DFT results

- CaHg3STe3 (No. 38): SCAN ΔHf -0.4 eV/atom